First-principles data

Q: What does r2SCAN molecular dynamics give for the recoil ejection of Hf from the surface of hydroxylated monoclinic HfO2(001), with 7.6 bridging OH per nm², then modified (OH replaced by F: 5.7 per nm²) (Hf launched straight out along the surface normal, E_recoil = 21.52 eV, 4×Hf-O + 2×Hf-F bonds, 1.16 Å under the highest atom, A = 1.06 nm², T = 0 K, one run) (remark: may be off, as the trajectory didn't conserve energy well)?
A: The potential energy change at 281.5 fs is 13.41 eV, the potential energy change at 310 fs is 13.56 eV and the potential energy change at 334 fs is 13.99 eV.